DFT results

Si substituting for Hf paired with an O vacancy at the 180° domain wall on (100) in polar orthorhombic (Pca2₁) HfO2, tetragonal-reversed, polar-in-register wall, charge 0, positions (0, 0, 0) and (0.25, -0.25, 0.25) of the non-polar parent unit cell, 3-fold coordinated O, one defect every 51 Å² of wall
functional: LDA on r²SCAN+rVV10 geometries
remark: not checked against measurements; the defect partly reverses its neighbours; the wall is held partway through a step, so it depends on the defects' spacing
energy of attraction between the defect and the domain wall (negative if they repel): 0.701 eV

Mn substituting for Zn at the 180° domain wall on (21-30) in wurtzite ZnO, array of kinks spaced 2.5 cells apart on an IDB*, wall moves as the kinks move, defect of charge 0, wall area 89 Å²/defect
functional: r²SCAN on r²SCAN+rVV10 geometries
remark: not checked against measurements
energy of attraction between the defect and the domain wall (negative if they repel): 0.014 eV
abs(ΔE) between the two domains: 0.000 eV

Fe dopant on the Hf site at the 180° (010) domain wall in orthorhombic Pca2_1 Hf0.5Zr0.5O2, Pbca-like wall with tetragonal mode reversed and polar layers in registry, layered cation order along c, q = -1, defect at (0, 0, 0) in the nonpolar parent cell, one defect per 53 Å² of wall
functional: r²SCAN+rVV10
remark: not checked against measurements; uncorrected for its images' field, which can attract the wall
energy of attraction between the defect and the domain wall (negative if they repel): 0.004 eV
abs(ΔE) between the two domains: 0.000 eV

Sr substituting for Hf paired with an O vacancy at the 180° domain wall on (100) in polar orthorhombic (Pca2₁) Hf0.5Zr0.5O2, tetragonal displacement pattern reversed, zero shift between polar layers, layered cation ordering alternating along the c axis, defect pair with q = 0 at (0, 0, 0) and (0.25, -0.25, 0.25) in nonpolar parent coordinates, O site of coordination number 3, areal pair density 1/(51 Å²) on the wall
functional: r²SCAN+rVV10
remark: not checked against measurements; the wall slides freely from some places
energy of attraction between the defect and the domain wall (negative if they repel): 1.214 eV